Computed values

Crystal & Symmetry & Method & Result \\
\hline
Ba3Pd4Sb4 & C2/m & r²SCAN+rVV10 & Sb 5p orbital occupancy per atom 4.0; occupied Sb 5p band centre relative to E$_F$ -2.72 eV \\
La$_3$ON$_2$ & P$\bar{3}$m1 & DFT-r2SCAN & N_5d(E$_F$) of La in states/(eV·La atom) 0.34; N_4f(E$_F$) of La in states/(eV·La atom) 0.051; N_2p(E$_F$) of N in states/(eV·N atom) 0.037; N_2p(E$_F$) of O in states/(eV·O atom) 0.024 \\
Lu$_2$NCl$_3$ & C2/m & r²SCAN+rVV10 & electron effective mass along [010] 0.77 m_0; electron effective mass along a direction 13° from [100] 1.4 m_0; electron effective mass at 13° from the normal to the ab plane 4.7 m_0 \\
intermetallic Ag$_3$In$_4$ & P6/mmm & DFT-r2SCAN & EFG tensor eigenvalue V$_{zz}$ for Ag -6.05 ×10²¹ V/m²; asymmetry parameter η of the Ag EFG tensor 0.75 \\
Tl$_3$Cu$_3$V$_2$S$_8$ (thallium copper vanadium sulfide) & C2 & DFT-r2SCAN & electron effective mass m$_n$* (density of states) 7.6 m_0; CB effective density of states at room temperature 5.3e+20 cm⁻³; gap to the next-higher conduction band 0.01 eV; hole eff. mass 1.9 m_0; m*$_{DOS}$,h 3.5 m_0; effective density of states at the valence band edge at room temperature 1.7e+20 cm⁻³ \\
intermetallic YSc$_2$Cu$_2$Ga$_2$ & R$\bar{3}$m & DFT-r2SCAN & Y 4d orbital occupancy per atom 1.9; occupied Y 4d band centre relative to E$_F$ -2.28 eV; Sc 3d orbital occupancy per atom 1.9; occupied Sc 3d band centre relative to E$_F$ -1.58 eV; Cu 3d orbital occupancy per atom 9.7; occupied Cu 3d band centre relative to E$_F$ -3.28 eV \\
LaPdP (lanthanum palladium phosphide) & P6$_3$/mmc & DFT-r2SCAN & ħω_p 1.46 eV; v$_F$,rms 3.14 ×10⁵ m/s; product of electrical resistivity ρ and carrier mean free path λ 90.1 ×10⁻¹⁶ Ω m²; smallest principal plasma frequency 0.99 eV; largest principal value of ω$_p$ 1.65 eV; product of resistivity and electron mean free path along the most favourable axis 81.7 ×10⁻¹⁶ Ω m² \\
Pt2GaAl3 & Pmc21 & DFT-r2SCAN & Al 3p orbital occupancy per atom 2.1; occupied Al 3p band centre relative to E$_F$ -4.90 eV \\
PrRh₃B₂ & P6/mmm & DFT-r2SCAN & Im ε$_{inter}$ at ħω = 3 eV 13; Im ε$_{inter}$ at ħω = 5 eV 7.9 \\
intermetallic Ti$_7$Cr$_6$ & C2/m & DFT-r2SCAN & Cr–Cr nearest-neighbor distance 2.41 angstrom; Ti–Ti nearest-neighbor distance 2.53 angstrom; closest Ti–Cr contact distance 2.56 angstrom \\
intermetallic Hf$_3$TcRu$_2$ & P4/mmm & DFT-r2SCAN & maximum ρλ over the transport axes 17.1 ×10⁻¹⁶ Ω m² \\
intermetallic BaAg$_2$Ga & P6$_3$/mmc & DFT-r2SCAN & Ba 5p orbital occupancy per atom 6.0; occupied Ba 5p band centre relative to E$_F$ -14.21 eV; Ag 4d orbital occupancy per atom 9.8; occupied Ag 4d band centre relative to E$_F$ -5.09 eV; Ga 4s orbital occupancy per atom 1.5; occupied Ga 4s band centre relative to E$_F$ -6.33 eV \\
C16H16N2O4 & P-1 & r²SCAN+rVV10 & electron effective mass m$_n$* (density of states) 2.3 m_0; CB effective density of states at room temperature 8.6e+19 cm⁻³; gap to the next-higher conduction band 0.02 eV; hole eff. mass 4.0 m_0; m*$_{DOS}$,h 4.5 m_0; effective density of states at the valence band edge at room temperature 2.4e+20 cm⁻³ \\
K$_5$PuO$_6$ (potassium plutonium oxide) & C2/m & r²SCAN+U & net magnetic moment μ 0.08 μB/atom \\
ordered Ta$_{0.5}$Nb$_{0.5}$Co$_3$ & Pmm2 & DFT-r2SCAN & calculated energy gap 0.00 eV \\
intermetallic Y$_3$Cu$_2$Sn$_4$ & C2/m & DFT-r2SCAN & C$_{abs}$/V of a small sphere in water (400–700 nm) 15 μm²/μm³; C$_{abs}$/V of a small sphere in water (700–1350 nm) 5.3 μm²/μm³ \\